r2SCAN predicts that CdAl₄As₄S (R3m, no. 160) (+1% isotropic strain within the (10-10) plane) (remark: without LO-TO splitting) has a highest Γ-point phonon frequency of 448 cm⁻¹.
r2SCAN+D3(BJ) predicts that SnZr3SeTe7 (Pm) has a calculated density of 6.056 g cm⁻³, an average nearest-neighbor distance ⟨d_NN⟩ of 2.850 Å, a unit-cell parameter a of 7.036 Å, a length of lattice vector b of 3.955 Å, a c of 13.44 Å and a β angle of the conventional unit cell of 90.39 deg.
PBE0 predicts that CdInPSe (R3m, no. 160) has a theoretical energy gap of 1.80 eV.
PET-OMat-S (machine-learned potential) predicts that Al₆GaP₃As₄ (R3m, no. 160) has a compression modulus of 72 GPa.
MS2 predicts that KSrCO₃F (P-6m2, no. 187) has an electron effective mass m* of 0.61 m_e.
r2SCAN+SOC predicts that LiSr2LaSe4 (P2/m) has an electron effective mass m* of 0.48 m_e.
r2SCAN+SOC gives LuScB₄ (Pmmm, no. 47) an atomic volume of 10.6 A^3/atom.
When Fe3N (P6322) is measured, the saturation moment per atom is 1.51 μB (average per Fe atom). r2SCAN predicts that triiron nitride (Fe₃N) (P6₃22, no. 182) has a magnetic moment of 1.80 Bohr magnetons per atom.